DFT results

* the gas-phase silylation MoCl4 + SiH2Cl2 → Mo(SiHCl2)Cl3 + HCl: transition-state theory with Eckart tunneling on ωB97M-V//ωB97X-D3(BJ) (ωB97X-V for some structures) (remark: not checked against measurements) log10 of the high-pressure-limit rate constant (cm³ molecule⁻¹ s⁻¹) at 100 °C -34.9, log10 of the high-pressure-limit rate constant (cm³ molecule⁻¹ s⁻¹) at 200 °C -30.5, log10 of the high-pressure-limit rate constant (cm³ molecule⁻¹ s⁻¹) at 300 °C -27.6, log10 of the high-pressure-limit rate constant (cm³ molecule⁻¹ s⁻¹) at 400 °C -25.5
* amorphous In-Zn-O with In:Zn = 1:5, O atom (bonded to 1 In and 3 Zn at 1.95 to 2.19 Å), defect-free, quenched sample 2: r²SCAN with semicore states (remark: such values missed their lab check; a learned potential made the glass) nuclear quadrupole coupling constant C_Q of ¹⁷O -2.48 MHz
* regular O atom (as a self-trapping site) near the interface of SiO2 on Si3N4, 1.7 Å into the amorphous SiO2 from interface 2, at a site bonded to 2 Si, Fermi level at the VBM of amorphous Si3N4: r2SCAN meta-GGA (remark: one site in one model; not checked against measurements) formation energy from the neutral site as built, charge 0 0.00 eV
* (101) surface of α-cristobalite SiO₂ with OCH₃ at a coverage of 4.9 nm⁻²: r²SCAN ΔSCF on r²SCAN+rVV10 geometries (remark: its lab check passed, but had no case like this) Si 2p3/2 core-level binding energy of an interior atom about 5 Å below the surface (relative to vacuum, calibrated against one experimental peak) 107.61 eV, O 1s core-level binding energy of an interior atom about 5 Å below the surface (relative to vacuum, calibrated against one experimental peak) 536.85 eV
* a-InGaZnO (In:Ga:Zn = 1:1:2), Ga atom (neighbours O at 1.83, 1.85 and 1.88 Å; nearest metal Ga at 2.97 Å; 1.94 Å from the defect) with the most spin in its sphere at an O vacancy (charge +1; the missing O was bonded to 1 Ga and 2 Zn; nearest metals Ga at 1.9 Å, Zn at 2.1 Å, Zn at 2.5 Å, Zn at 3.2 Å and Ga at 3.3 Å): HSE06 on r²SCAN geometries (remark: a learned potential made the glass; this form is never the stable one in HSE06) s-projected atomic spin population (PAW sphere) 0.101 electrons, p spin population ρp inside the atom's PAW sphere 0.109 electrons, d-orbital spin population in the atom's PAW sphere 0.007 electrons
* MgO:Be (rock salt, 4 Be_Mg in 16 f.u.), one quasi-random cell, (001) film clamped to the lattice of TiN, space group P1: HSE06 on r²SCAN+rVV10 geometries (remark: not checked against measurements) calculated E_gap 6.34 eV
* Ge-I, N on a lattice site, at the measured lattice, charge 0, spin 1/2, about C3v symmetry, nucleus: Ge with 1 N at 2.10 Å and 3 Ge at 2.50 Å, 3.44 Å from the atom with the most spin: r²SCAN on HSE06 geometries (remark: probably depends on the cell's size; sensitive to the k-mesh) Voronoi spin population of the atom 0.052 electrons
* rupture of the silicon–oxygen bond of the low-k organosilicate model compound Si(CH₃)₃-OSiH₃ by the H₂F₃⁻ anion in an aqueous medium, 3 further explicit waters, etchant at 1 mol/L, direct path with no adduct: LC-ωPBE-D3(BJ)/SMD//B3LYP-D4 (remark: this method missed its lab check; the change with temperature is unreliable) per-bond log10 TST rate (rate in s⁻¹) for 1 M etchant at T = 80 °C -1.1
* aqueous cleavage of the Si-O bond of Si(OPO(OH)2)(OSiH3)2-OSiH3 (a cluster model of SiO2) by acid hydrolysis with H3O⁺, 3 further explicit waters, etchant at 1 mol/L, associative path: r²SCAN-D4/SMD//B3LYP-D4 (remark: this method missed its lab check; probably too high, as the hydronium must stay beside the bond) effective activation Gibbs energy at 25 °C (maximum rise above the lowest preceding minimum, reactants included) 62.4 kJ mol⁻¹, per-bond log10 TST rate (rate in s⁻¹) for 1 M etchant at T = 25 °C 1.9
* unsupported 8-cation-layer ZrO₂ (112) slab cleaved from the tetragonal P42/nmc phase, indexed on a 3.6 × 3.6 × 5.2 Å cell, bare: r²SCAN on r²SCAN+rVV10 geometries (remark: not checked against measurements) E(parent bulk) − E(monoclinic P21/c bulk) 79.8 meV per cation
* Os (P63/mmc), free-standing 0.96 nm diameter [2-1-10] nanowire, 14 atoms per repeat, 300 K, current along the wire: r2SCAN meta-GGA (remark: not checked against measurements; magnetic here, unlike the bulk, perhaps spuriously; functionals differ widely on its moments; another spin state competes) ballistic quantum conductance at ΔEF = -0.2 eV 13.8 G₀, ballistic quantum conductance at ΔEF = -0.1 eV 14.8 G₀, ballistic quantum conductance at ΔEF = +0.1 eV 15.1 G₀, ballistic quantum conductance at ΔEF = +0.2 eV 14.8 G₀
* gas-phase dissociative ionization e⁻ + PH2(OEt) → PH2 + OEt⁺ (rearranged) + 2 e⁻: ωB97M-V//ωB97X-D3(BJ) (remark: not checked against measurements) thermochemical reaction threshold ΔE(0 K) 9.65 eV